r2SCAN run on Cu2ZnGeS2Te2 (space group Fmm2, #42), neutral point defect Zn_Te, 32-atom cell finished: mean radial shift ⟨Δr⟩ of the defect's first neighbours (negative if inward) = -0.014 angstrom, maximum host-atom displacement Δr_max = 0.308 angstrom